When CsUVO6 (P21/c) is calculated with r2SCAN meta-GGA, the zz component of the Cs electric-field-gradient tensor in its principal axis system is -5.82 ×10²¹ V/m², the quadrupole asymmetry parameter for cesium is 0.56, the Cs NQCC (absolute value) is 0.483 MHz, the highest-frequency Cs NQR line is 0.100 MHz, the zz component of the U electric-field-gradient tensor in its principal axis system is 89.3 ×10²¹ V/m² and the quadrupole asymmetry parameter for uranium is 0.22.
We ran r2SCAN meta-GGA on MgRh2Ga4 (P42/mnm) and found that its σ_abs/V for a small spherical nanoparticle in water at λ = 400–700 nm is 11 μm²/μm³ and its σ_abs/V for a small spherical nanoparticle in water at λ = 700–1350 nm is 6.5 μm²/μm³.
We ran r2SCAN meta-GGA on Sr3Ir2Zn3 (Cmcm) and found that its imaginary part of the interband dielectric function at 3 eV is 9.3 and its imaginary part of the interband dielectric function at 5 eV is 4.1.
We ran r2SCAN meta-GGA on ordered TiGe0.5Si0.5 (Amm2) and found that its ε′(633 nm) is 1.7 and its imaginary dielectric function ε2(633 nm) is 19.
When C3H4Cl2N4O4 (Cc) is calculated with r2SCAN+rVV10, the distance between the nearest nitrogen and chlorine atoms is 1.72 Å.
We ran r2SCAN+U on AgMnInCl6 (P42nm) and found that its mean atomic spin moment of manganese including its induced spin density is 5 μ_B.
When Sr3Al2SnSi (Imm2) is calculated with r2SCAN meta-GGA, the maximum ρλ over the transport axes is 352 ×10⁻¹⁶ Ω m².
When WNi8 (I4/mmm) is calculated with r2SCAN meta-GGA, the fractional change in magnetic moment per fractional change in volume is 3.66 and the B is 240 GPa.
When NaMn(AsO4)(CO3) (P21) is calculated with r2SCAN+U, the electron density-of-states effective mass is 4.8 m_0, the 300 K effective density of conduction-band states NC is 2.6e+20 cm⁻³, the separation between the lowest conduction band and the next one of the same spin is 0.06 eV, the hole mass is 14 m_0, the mdh* is 11 m_0 and the effective valence band density of states (300 K) is 8.7e+20 cm⁻³.
We ran r2SCAN meta-GGA on VAlGe (P4/nmm) and found that its σ_abs/V for a small spherical nanoparticle in water at λ = 400–700 nm is 8.5 μm²/μm³ and its σ_abs/V for a small spherical nanoparticle in water at λ = 700–1350 nm is 3.5 μm²/μm³.
When LaCu2Ge2 (P4/nmm) is calculated with r2SCAN meta-GGA, the σ_abs/V for a small spherical nanoparticle in water at λ = 400–700 nm is 16 μm²/μm³ and the σ_abs/V for a small spherical nanoparticle in water at λ = 700–1350 nm is 7.6 μm²/μm³.
We ran HSE06 hybrid DFT on Mn2PaNbO8 (P1) and found that its max abs(m) in Mn atomic spheres is 3.27 μ_B.
When La3NiSi3 (Imm2) is calculated with r2SCAN meta-GGA, the Fermi-level DOS projected onto La 5d orbitals (per eV per La atom) is 0.85, the Fermi-level DOS projected onto La 4f orbitals (per eV per La atom) is 0.074, the Fermi-level DOS projected onto Ni 3d orbitals (per eV per Ni atom) is 0.39 and the Fermi-level DOS projected onto Si 3p orbitals (per eV per Si atom) is 0.25.
When RbGaUBr6 (P-31c) is calculated with r2SCAN+U, the Ga NQCC (absolute value) is 1.72 MHz, the highest-frequency Ga NQR line is 0.861 MHz, the zz component of the Br electric-field-gradient tensor in its principal axis system is -8.12 ×10²¹ V/m², the quadrupole asymmetry parameter for bromine is 0.99, the Br NQCC (absolute value) is 60.6 MHz and the highest-frequency Br NQR line is 34.9 MHz.
We ran r2SCAN meta-GGA on CaLaZn2 (Fm-3m) and found that its single-crystal elastic constant C11 is 72.0 GPa, its single-crystal elastic constant C12 is 31.2 GPa and its single-crystal elastic constant C44 is 32.4 GPa.
When Pu2Rh3Ga (R-3m) is calculated with r2SCAN meta-GGA, the mean atoms-in-molecules (AIM) basin volume for Pu is 19.4 Å³, the mean atoms-in-molecules (AIM) basin volume for Rh is 18.3 Å³ and the mean atoms-in-molecules (AIM) basin volume for Ga is 13.3 Å³.